Computed values

With PET-OMAD-S (machine-learned potential), we obtain for Na2MgTiTe4 in #10 (remark: without LO-TO splitting) a maximum zone-center phonon frequency (no LO-TO splitting) of 235 cm-1.
Calculations on TaFeAuAl in F-43m with r²SCAN (remark: not the ground state; without LO-TO splitting) yield a maximum zone-center phonon frequency (no LO-TO splitting) of 249 cm-1.
Calculations on Ba2CoZnO2Se2 in #156 (cell parameters taken from Sr2CoZnO2Se2) with SevenNet-0 (machine-learned potential) (remark: without LO-TO splitting) yield a maximum zone-center phonon frequency (no LO-TO splitting) of 550 cm-1.
With PBEsol, we obtain for Sr2InO3F in #129 (remark: without LO-TO splitting) a maximum zone-center phonon frequency (no LO-TO splitting) of 644 cm-1.
With PBEsol, we obtain for PdNi2InSb in #156 (remark: without LO-TO splitting) a maximum zone-center phonon frequency (no LO-TO splitting) of 275 cm-1.
Calculations on NaGaO2 (sodium gallate) in #166 with PET-OMat-S (machine-learned potential) (remark: without LO-TO splitting) yield a maximum zone-center phonon frequency (no LO-TO splitting) of 538 cm-1.
Calculations on W7Cu in C2/m with PBEsol (remark: without LO-TO splitting) yield a maximum zone-center phonon frequency (no LO-TO splitting) of 221 cm-1.
Calculations on AuPt2 in #164 with r²SCAN (remark: without LO-TO splitting) yield a maximum zone-center phonon frequency (no LO-TO splitting) of 153 cm-1.
With SevenNet-l3i5+D3(BJ) (machine-learned potential), we obtain for Rb2CaCdF6 in #225 (remark: without LO-TO splitting) a maximum zone-center phonon frequency (no LO-TO splitting) of 485 cm-1.
With PBEsol, we obtain for ZrZnNi4 in #216 (under an applied pressure of 2.5 GPa) (remark: without LO-TO splitting) a maximum zone-center phonon frequency (no LO-TO splitting) of 405 cm-1.
Calculations on D03 Fe3Ga in Fm-3m (at 2 GPa) with HISS (remark: doubtful: the result may have an error that comes from the set-up or the analysis; without LO-TO splitting) yield a maximum zone-center phonon frequency (no LO-TO splitting) of 213 cm-1.
Calculations on BaZrF6 (barium hexafluorozirconate) in #67 ((001)-plane biaxial strain: -1.5%) with r²SCAN (remark: without LO-TO splitting) yield a maximum zone-center phonon frequency (no LO-TO splitting) of 561 cm-1.